With HSE12s, we obtain for LaSn2Sb (space group P4/mmm) a cell volume per atom of 27.6 A^3/atom. With PET-OMat-S+D3(BJ) (machine-learned potential), we obtain for InSbS$_{3}$ (space group Cmc2$_{1}$) a cell volume per atom of 23.4 A^3/atom. With DFT (r2SCAN), we obtain for Al2GeSe (space group I-42d) (on the lattice of Al2GeS) a theoretical E$_{g}$ (direct) of 1.624 eV. Calculations on MgAcGeBr (space group R-3m) with MACE-MPA-0+D3(BJ) (machine-learned potential) yield a cell volume per atom of 29.3 A^3/atom. Calculations on Sr$_{2}$Pd$_{3}$ (space group Immm) with rev-vdW-DF2+U yield a theoretical E$_{g}$ of 0.00 eV. Calculations on α′-Ag$_{3}$In (space group Pm-3m) with DFT (r2SCAN) yield a frequency of the lowest Γ-point optical mode (negative values denote imaginary frequencies) of 89.33 cm^-1. Calculations on Mo$_{3}$Al$_{5}$ (space group Fmm2) (using the Ti$_{3}$Al$_{5}$ cell parameters) with DFT (r2SCAN) yield a mean nearest-neighbour distance of 2.771 Å and a mean distance between the molybdenum site and the 12 closest atoms of 2.837 Å. Calculations on BaNbP$_{2}$O$_{8}$ (space group C2/m) (+1.5% [100] uniaxial strain) with DFT (PBEsol) yield an energy relative to the unstrained structure of 0.629 meV/atom and a uniaxial stress (+ tensile, − compressive) of 0.720 GPa.